Calculated properties

Q: What does MACE-MPA-0 (machine-learned potential) give for Zn2Sc3InO8 (space group R-3m)?
A: The ΔH_f is -2.70 eV/atom.